Formula; System; Functional; Remark; Result
bare buckled-dimer Si(100)-p(2×2) + Br (10.2 nm⁻²); recoil ejection of Br from the surface, outermost Br atom with 1 Br-Si bond to the surface, 3.014 eV recoil along the outward surface normal, 1.18 nm² cell, 0 K, single trajectory; r2SCAN molecular dynamics; -; "Br₃Si exit angle relative to the normal as it clears the surface 34 °; lateral center-of-mass kinetic energy of Br₃Si upon detachment from the surface 0.07 eV; E_kin (rot. + vib.) of the outgoing Br₃Si as it escapes the surface 0.29 eV; slab kinetic energy at the moment of Br₃Si escape 0.11 eV; maximum displacement magnitude among slab atoms when the Br₃Si has just cleared the surface 0.47 Å"
(0001) surface of ruthenium with every fcc hollow occupied by one hydrogen atom; "C atom (in a molecule with no bond to the surface; bonded to 3 H and O; 3.7 Å above the adsorbate-free surface's top heavy atom; one of 3 alike) of intact adsorbed Hf(OMe)4, surface coverage 0.99 nm⁻²"; r2SCAN on r2SCAN+rVV10 geometries; the hole is probably overscreened in this small cell; "Bader charge of C with the core hole (hole charge included) -0.53 e; increase in the adsorbate's Bader electron population with the core hole (an overestimate of the charge transfer) 0.23"